DFT results

According to GGA-PBE, the aluminum indium nitride Al₂InN₃ [Immm, #71] has a Debye temperature from elastic constants of 727.9 K.
According to LDA, the strontium hafnium zirconium oxide Sr₂HfZrO₆ [Fm3̄m, #225] (remark: doubtful: it includes the strain energy of another functional's geometry) has a ΔHf of -3.81 eV/atom.